- BiAl(BO₃)₂ (space group C2): DFT-HSE06 static dielectric constant 6